HSEsol predicts that the (110) facet of Y3Au2Zn (P4/mmm) (7.5 Å film) (remark: doubtful: it includes the strain energy of another functional's geometry) has an E_surf of 1.2 J/m^2.
DFT (r2SCAN) gives the (11-20) facet of LaNi2In (R-3m) (11.1 Å film) an electronic density of states near the Fermi level (within about 0.2 eV) of 0.707 states/eV per atom.
SevenNet-0 (machine-learned potential) predicts that a neutral tin antisite on the copper site (Sn_Cu) in Pd2CuSn (P4/mmm) (32-atom cell, from the pure elements) has an E_f of 0.1 eV.
DFT (PBEsol) gives La substituting for Sr in Sr2CaInN (P4/mmm) (1 in 16) an electronic density of states near the Fermi level (within about 0.4 eV) of 0.831 states/eV per atom.
optPBE-vdW gives Sr4PbO6 (R-3c) (remark: doubtful) a directionally averaged hole effective mass (harmonic mean) of 2.738 m₀.
hybrid DFT (HSE06) gives YAsO4 (P6222) a calculated band gap Eg of 6.0 eV.
DFT (r2SCAN) predicts that a magnesium substitutional on silver (Mg_Ag) in La5Ag2Sb (I4/mcm) (1 in 8) has an electronic density of states near the Fermi level (within about 0.4 eV) of 1.187 states/eV per atom.
PBEsol+SOC gives Mg2NiO3 (P-3m1) a magnetic moment of 0.3 Bohr magnetons per atom.
HSE12 gives Si substituting for Ga in Hf3GaN2 (P63/mmc) (25% Si) an electronic density of states near the Fermi level (within about 0.4 eV) of 0.229 states/eV per atom.
hybrid DFT (HSE06) gives the (010) facet of Ag4SiSe4 (Cm) (17.6 Å film) a calculated band gap Eg of 0.7 eV.
HISS gives Zr2GaN (R3m) an electronic density of states near the Fermi level (within about 0.4 eV) of 0.299 states/eV per atom.
hybrid DFT (HSE06) gives the (110) facet of MgAgBi (F-43m) (21.1 Å film) a calculated band gap Eg of 0.0 eV.